First-principles data

amorphous InGaZnO_x (In/Ga/Zn molar ratio 1/3/6), Zn atom (bonded to 4 O; 2.98 Å from the defect) at an O vacancy (charge +2; the missing O was bonded to 1 In and 2 Zn; nearest metals In at 2.1 Å, Zn at 2.3 Å, Zn at 3.0 Å, Ga at 3.3 Å and Zn at 3.4 Å) by DFT-r2SCAN (remark: not checked against measurements; a learned potential made the glass; without the cell's charged background, about 0.2 eV higher per unit of positive charge; with the core hole its sign may differ) → Zn 1s binding energy shift without final-state effects, relative to the Zn average in the defect-free film 0.41 eV, defect-induced initial-state shift in the Zn 1s binding energy of the same atom 0.49 eV
(100) HfF4 surface, ligand transfer F* + SiCl2(CH3)2 → Cl* + SiFCl(CH3)2, which hands Cl to a top Hf atom (originally bonded to 6 F), A = 1.52 nm² per surface cell by ωB97M-V//r2SCAN+rVV10 (remark: not checked against measurements) → adsorption energy before reaction (negative if bound) -0.99 eV, energy change of reaction, separated reactants to products after desorption -0.23 eV, reaction energy before product desorption, relative to the separated reactants -1.00 eV, desorption energy (E_des) of the gas-phase product 0.77 eV
clean ruthenium (0001) surface, reaction [C2H3O2]* + Ru(chd)(CO)3 → [C2H3O2]Ru(chd)(CO)2* + CO (Ru(chd)(CO)3 = tricarbonyl(1,3-cyclohexadiene)ruthenium) at a full inhibitor layer of acetic acid (bound by AcOH → C2H3O2* + ½ H2; 7.6 per nm²), slab cell with a surface area of 1.57 nm² by optB88-vdW//r2SCAN+rVV10 (remark: not checked against measurements; an unconfirmed saddle) → ΔE‡ relative to the separated reactants 1.70 eV, barrier height measured from the adsorbed state 2.29 eV
clean a-HfO2 slab, reaction HfCl4 → HfCl3* + Cl* (dissociative adsorption), lateral cell size 1.19 nm² by r2SCAN+rVV10 (remark: one patch of a glass that a learned potential made) → calculated E_gap (thin slab, incl. surface states, before reaction) 4.25 eV, calculated transition-state bandgap of the thin slab with surface states included 4.34 eV, calculated band gap of the thin slab with adsorbed products (surface states included) 4.31 eV
gas-phase reaction Si(CH2SiMe3)(NMe2)3 → Si(NMe2)3 + CH2SiMe3 by a collision-limit estimate on CCSD(T)//PBE0-D3(BJ) (remark: not checked against measurements) → upper-bound log10 k(p→∞) at 200 °C, with k in s⁻¹ -20.7, upper-bound log10 k(p→∞) at 300 °C, with k in s⁻¹ -13.2, upper-bound log10 k(p→∞) at 400 °C, with k in s⁻¹ -8.0
amorphous InGaZnO_x (In/Ga/Zn molar ratio 1/1/4), O atom (bonded to 1 Ga and 2 Zn; 3.14 Å from the defect) at interstitial H (charge -1; as H on metal; nearest metals Zn at 1.7 Å, In at 1.8 Å, Zn at 2.6 Å, Ga at 3.2 Å and Zn at 3.2 Å) by DFT-r2SCAN (remark: such values missed their lab check; a learned potential made the glass; usually not the lowest form at this charge) → ¹⁷O QCC (C_Q) 3.65 MHz, EFG tensor asymmetry 0.81
gas-phase dissociative electron attachment e⁻ + AlCl(SMe) → Al(SMe) + Cl⁻ by ωB97M-V//ωB97X-D3(BJ) (remark: not checked against measurements) → thermochemical reaction threshold ΔE(0 K) -0.38 eV
β-Si3N4(0001) surface with 6.0 NH2 and 6.0 NH groups per nm², N atom (in C7H13N2Zr; bonded to 2 C and Zr; accepting an H bond from N) of the adsorbed product of the step N-Zr(C5H5)(NMe2)2* + NH3 → N-Zr(C5H5)(NH2)(NMe2)* + HNMe2 (earlier: ZrCp(NMe2)3 binds at N-H and loses NMe2 as HNMe2), surface concentration Γ = 0.67 nm⁻² by PBEsol ΔSCF on r2SCAN+rVV10 geometries (remark: its lab check passed, but had no case like this; the product may have lower forms) → nitrogen 1s ionisation energy referred to the adsorbate-free surface's vacuum level after calibration against a single measured line 401.93 eV, N 1s binding energy shift relative to the substrate peak 1.38 eV
amorphous InGaZnO_x (In/Ga/Zn molar ratio 1/1/2), In atom (bonded to 4 O and 1 H; to 4 O without the defect; 1.97 Å from the defect) at interstitial H (charge -1; as H on metal; nearest metals Zn at 1.7 Å, In at 2.0 Å, Zn at 2.5 Å, Ga at 3.1 Å and Zn at 3.1 Å) by HSE06 on r2SCAN geometries (remark: such values missed their lab check, which had only other elements; a learned potential made the glass; usually not the lowest form at this charge; the sign means little, as η is near 1) → ¹¹⁵In quadrupole coupling C_Q (eQV_zz/h) 217 MHz
organosilicate glass (SiCOH) with one methyl group to each Si (modelled as Si22C22O33H66), reaction Si-O + HF → Si-F + H-O of one molecule with one Si-O bond, at one 1.64 Å bond picked for a low transition state, with the attacked Si bonded to 2 O and 2 C, and the leaving O to 2 Si at an angle of 137° to the bond, at the transition state by r2SCAN+rVV10 (remark: the glass is a bond-switching model; the highest of 2 saddles) → Bader charge on Si at the site of attack 3.02 e, QTAIM charge of the leaving O atom -1.57 e, AIM charge on the fluorine atom from the reactant molecule -0.83 e, transferred-H Bader charge 0.70 e
amorphous SiO2 with a surface OH density of 4.1 nm⁻², band of the antisymmetric Si-Cl stretch of Cl bonded to Si (3 modes per cell) at the reacting site after the step O-H* + Si2Cl6 → O-Si(SiCl3)Cl2* + HCl (SiCl3 = trichlorosilyl), A_cell = 1.5 nm² by r2SCAN+rVV10 (remark: not checked against measurements; one small patch, and a learned potential made the glass; the product may have lower forms) → IIR per cell (E ⊥ surface) 68 km/mol
amorphous In-Zn oxide (In:Zn = 1:5), O atom (bonded to 1 In and 3 Zn; 2.86 Å from the defect) at an O vacancy holding one H (charge +1; as H on metal; the missing O was bonded to 4 Zn; nearest metals Zn at 2.0 Å, Zn at 2.1 Å, Zn at 2.2 Å, Zn at 2.6 Å and Zn at 3.6 Å) by LAK on r2SCAN geometries (remark: such values missed their lab check; a learned potential made the glass; includes a lasting rearrangement of the glass) → ¹⁷O QCC (C_Q) -2.15 MHz